First-principles data

BaSrIrO₄ (Cmcm, No. 63) | DFT (LDA) | N(E) within ~0.4 eV of E_F: 0.471 states/eV per atom
Ti₆PtGe₂ (P6̄2m, No. 189) | DFT-r2SCAN | N(E) within ~0.4 eV of E_F: 0.925 states/eV per atom
WMn₄Ru (F4̄3m, No. 216), Ti_W, substituted fraction x = 1/4 | MACE-MPA-0 (machine-learned potential) | ΔE_sub: -0.42 eV
Sc₄AgZn₂In (R3̄m, No. 166) | DFT-r2SCAN | N(E) within ~0.4 eV of E_F: 0.755 states/eV per atom
Ga₂Al₉InP₆Sb₆ (P1, No. 1), mid pair | DFT (LDA) (remark: doubtful: it includes the strain energy of another functional's geometry) | E(pair) − E(isolated defects): 0.096 eV
MgCd₃STe₃ (P3m1, No. 156), P_S, substituted fraction x = 1/4 | DFT-r2SCAN | calculated largest gap near E_F: 1.447 eV | calculated electronic gap between occupied and empty levels: 0.000 eV
NaLi5O6 (R32) | OFR2 | electron effective mass: 0.68 m₀
AgP3O8 (C2/m), (110) surface, 12.3 Å film | DFT-PBEsol | E_vac − E_CBM: 4.03 eV
HfTaS2Se2 (Cm), As substituting for Se (next to 3 Ta), 1 in 12 | rVV10 | ΔE_sub: 1.04 eV
Y₂Pt₄Al₃Ge (P4̄m2, No. 115), neutral V_Pt (site 1 of 3), 30 atoms per supercell, pure elements as reference | rMS-RPBEl (remark: doubtful: it includes the strain energy of another functional's geometry) | ΔE_f: 2.46 eV
tetragonal Ba₂CaReO₆ | DFT-r2SCAN | N(E) within ~0.2 eV of E_F: 0.485 states/eV per atom
Ti2Pd2Ni2InAl (P-4m2) | r²SCAN+rVV10 | N(E) within ~0.4 eV of E_F: 0.720 states/eV per atom
LaPtAs (P63/mmc) | DFT-r2SCAN | N(E) within ~0.4 eV of E_F: 0.307 states/eV per atom
UIrSn (P-62m), neutral Ir-on-U antisite, 27-atom cell, from the pure elements | SevenNet-0 (machine-learned potential) | ΔE_f: 1.02 eV
SrPbZr₃O₈ (Cm, No. 8) | DFT-PBEsol | ε(0): 20.4
Fe₈Pt₄NiPd (Amm2, No. 38) | EAM (force field) (remark: doubtful: it relaxed to a cell whose proportions differ from the given one's by over 8%) | volume per atom: 12.4 Å^3/atom
Zn₄Se₃Te (I4̄2m, No. 121) | DFT-PBEsol | cell parameter a: 5.740 Å | c-axis lattice parameter: 11.46 Å | mass per unit volume: 5.506 g/cm³ | average nearest-neighbor distance: 2.463 Å | average distance between Se and its 4 nearest neighbours: 2.451 Å
TiTaMo₄ (Cmmm, No. 65), neutral Ta_Ti, 36 atoms per supercell, pure elements as reference | DFT-r2SCAN | ΔE_f: -0.04 eV
LaAgSeTe (P2₁/c, No. 14), neutral Te_Se, 32 atoms per supercell, pure elements as reference | r²SCAN+D4 | ΔE_f: 0.94 eV
ZrTi2Nb6 (C2/m), (001) surface, 14.0 Å film | DFT-HSE06 | calculated E_g: 0.00 eV
NdAl₃B₄O₁₂ (R32, No. 155) | PBEsol+SOC | maximum local spin moment: 2.772 μ_B | maximum absolute local orbital moment: 1.909 μ_B
Rb₂ZrBr₆, (111) thin film, ~12 Å thick, indexed on the ordered crystal's axes, outermost Rb replaced by K | DFT-HSE06 | VBM depth below vacuum: 7.23 eV
Ba₂Zn₂O₂SeTe (P3m1, No. 156), I_Se, substituted fraction x = 1/4 | DFT-HSE06 (remark: doubtful) | calculated largest gap near E_F: 0.844 eV | total spin magnetic moment of the cell: 0.500 μ_B | maximum local spin moment: 0.031 μ_B
CaLaInGa (F4̄3m, No. 216) | MACE-MPA-0 (machine-learned potential) | volume per atom: 27.5 Å^3/atom
LaZrGe (P4/nmm, No. 129), neutral Zrᵢ, supercell size: 24 atoms | DFT-PBEsol | N(E) within ~0.4 eV of E_F: 0.969 states/eV per atom
NbV2Ir5 (Amm2) | DFT-HSE06 | calculated E_g: 0.00 eV
NaRhF6 (Fm-3m), (001) surface, 12.5 Å film | DFT-PBEsol | magnetization M: 0.25 μB/atom
Mn₂Ni₄Zn₃ (C2/m, No. 12), (001)-oriented surface, film 22.1 angstroms in thickness | AM05 (remark: doubtful: it includes the strain energy of another functional's geometry) | surface formation energy: 2.26 J/m2
UMoB₄ (Cmmm, No. 65) | DFT-PBEsol | formation energy: -0.54 eV atom⁻¹
CsBeBr₃ (C2/m, No. 12), Te_Br (5-fold site), substituted fraction x = 1/24 | MS2 (remark: doubtful: it includes the strain energy of another functional's geometry) | ΔE_sub: 2.84 eV
infinite-layer BaCuO₂, neutral V_Ba, supercell size: 32 atoms | DFT (LDA) | N(E) within ~0.4 eV of E_F: 0.743 states/eV per atom
Mo₃B₂ (P4/mbm, No. 127), Al_Mo (6-fold site), substituted fraction x = 1/18 | HSE12s | N(E) within ~0.4 eV of E_F: 0.367 states/eV per atom